{"compound": "gallium mononitride", "system": "F-Fe pair (F_N–Fe_Ga)", "method": "HSE", "remark": "shallow levels aren't counted", "maximum stable charge [e]": 2, "lowest stable charge state q_min [e]": 1}